According to r²SCAN, ScZnGa2 [P4/mmm] has a calculated band gap of 0.00 eV.

According to r²SCAN, ZrVSb [P-3m1, trigonal] (spin-restricted) has a density of 7.59 g/cm³, a cohesive energy of 4.61 eV/atom and a states at Fermi level of 1.264 per eV per atom.

According to GGA-PBE, ScHfZr2 [P-6m2, hexagonal] has a net moment of 0.00 μB/atom.

According to r²SCAN+D4, W2Se3S [P-6m2, hexagonal] has a net moment of 0.00 μB/atom.

At the r²SCAN+rVV10 level, LaMgAsI2 [P3m1, trigonal] shows a mean electron mass of 0.90 m_e.

At the HSE06+D3 level, RbMg2InCl6 [P63/mmc, hexagonal] shows a net moment of 0.00 μB/atom.

At the r²SCAN+rVV10 level, Na2AuSb [Cmcm] shows a mean electron mass of 0.23 m_e.

At the r²SCAN level, CaCoAsF [P4/nmm, tetragonal] shows an energy of formation of -1.98 eV/atom.

At the r²SCAN level, Rb2Hg3PbBi4 [P4mm, tetragonal] shows an energy of formation of -0.18 eV/atom.

According to optB86b-vdW, SrPtP [P-6m2, hexagonal] has a density of 7.95 g/cm³, an energy above competing phases of 14 meV/atom and a states at Fermi level of 0.44 per eV per atom.

According to r²SCAN, CsSrBiO3 [P3, trigonal] has a density of 5.83 g/cm³, an energy above competing phases of -10 meV/atom and a cohesive energy of 4.20 eV/atom.

According to r²SCAN+rVV10, GdSbBr6 [R3] has a barrier to sliding of 1.09 meV/Å².